DFT results

Task: estimate the r2SCAN+rVV10 result for amorphous Si64Mg36 oxynitride with 63% N (remark: a learned potential made the glass).
Answer: average BEC of Mg 2.08 e, average BEC of N -2.31 e, average BEC of O -1.96 e and average BEC of Si 3.07 e

Task: estimate the r2SCAN+rVV10 result for amorphous Ge47In19Se34 (remark: a learned potential made the glass).
Answer: average BEC of Ge 0.64 e, average BEC of In 2.89 e and average BEC of Se -2.50 e

Task: estimate the r2SCAN+rVV10 result for amorphous 64HfO2-36TiO2 (mol%) (remark: a learned potential made the glass).
Answer: average BEC of Hf 5.18 e, average BEC of O -2.53 e and average BEC of Ti 4.88 e

Q: What does r2SCAN+rVV10 give for amorphous 82.2TiO2-11.1Nb2O5-6.7PbO (mol%) (remark: a learned potential made the glass)?
A: The average BEC of Nb is 6.44 e, the average BEC of O is -2.68 e, the average BEC of Pb is 3.53 e and the average BEC of Ti is 5.31 e.

Task: estimate the r2SCAN+rVV10 result for amorphous 44.4ZrO2-32.1HfO2-14.2Al2O3-9.3Y2O3 (mol%) (remark: a learned potential made the glass).
Answer: average BEC of Al 2.94 e, average BEC of Hf 4.90 e, average BEC of O -2.38 e, average BEC of Y 3.88 e and average BEC of Zr 4.89 e

Task: estimate the r2SCAN+rVV10 result for amorphous Ge36S50Te14 (remark: a learned potential made the glass).
Answer: average BEC of Ge 2.38 e, average BEC of S -1.56 e and average BEC of Te -0.54 e

Task: estimate the r2SCAN+rVV10 result for amorphous Si26Ge24Te26Se24 (remark: a learned potential made the glass).
Answer: average BEC of Ge 1.32 e, average BEC of Se -1.65 e, average BEC of Si 1.54 e and average BEC of Te -1.25 e

Task: estimate the r2SCAN+rVV10 result for amorphous 20.5La2O3-39.7ZrO2-16.4Al2O3-23.3HfO2 (mol%) (remark: a learned potential made the glass).
Answer: average BEC of Al 2.85 e, average BEC of Hf 4.90 e, average BEC of La 4.19 e, average BEC of O -2.41 e and average BEC of Zr 4.86 e